Crystal; System; Theory; Remark; Shortest Cl-Hf bond length between adsorbate and surface [Å]; Shortest Zr-O bond length between adsorbate and surface [Å]; O-H(surf)···Cl hydrogen bond length (shortest, H···Cl) [Å]; Largest change in Zr–Cl bond distance upon adsorption [Å]
ZrCl4 on an a-HfO2 surface with an OH density of 6.7 nm⁻²; coverage 0.84 per nm², intact; r²SCAN+rVV10; "one small patch, and a learned potential made the glass; a bond of the surface opens"; 2.62; 1.94; 2.07; 0.332